According to r2SCAN+rVV10, a gain peak (mostly the C-C stretch of CH bonded to two C) in the infrared difference spectrum (after less before, reacting groups only, field normal to the surface, 20 cm-1 line width) of the step aniline → NHPh* + H* (aniline dissociates at a bond to H) on bare (0001)-oriented Co (0.8 nm² cell) (remark: not checked against measurements; the product may have lower forms) has an IR intensity increase ΔI per cell, as one line of the same peak height of 1.0 km/mol. At the r2SCAN+rVV10 level, a gain peak (mostly the O-H stretch of OH bonded to Si) in the infrared difference spectrum (after less before, reacting groups only, field normal to the surface, 20 cm-1 line width) of the step O-H* + Hf(NMe2)4 → O-Hf(NMe2)3* + HNMe2 on Si0.5Ge0.5(100), dimers OH-terminated on Si and H-terminated on Ge, alternating sides along the row (1.2 nm² cell) (remark: not checked against measurements; one random arrangement of the alloy; the product may have lower forms) shows an IR intensity increase ΔI per cell, as one line of the same peak height of 5.4 km/mol. According to r2SCAN+rVV10, a gain peak (mostly the antisymmetric C-H stretch of CH3 bonded to Si) in the infrared difference spectrum (after less before, reacting groups only, field normal to the surface, 20 cm-1 line width) of the step SiMe3Cl → SiMe3* + Cl* on adsorbate-free α-Al2O3(0001) (1.4 nm² cell) (remark: not checked against measurements; other bonds also changed, which the equation doesn't show; the product may have lower forms) has an IR intensity increase ΔI per cell, as one line of the same peak height of 8.4 km/mol. At the r2SCAN+rVV10 level, a gain peak (mostly the C-C stretch of CH bonded to two C and Pt; the 3rd highest in wavenumber of 3 such) in the infrared difference spectrum (after less before, reacting groups only, field normal to the surface, 20 cm-1 line width) of the step Pt(MeCp)Me3 → Pt(MeCp)Me2* + Me* on Ru(0001), with a quarter layer of O in hcp hollows (2×2) (1.0 nm² cell) (remark: not checked against measurements; the product may have lower forms) shows an IR intensity increase ΔI per cell, as one line of the same peak height of 1.2 km/mol.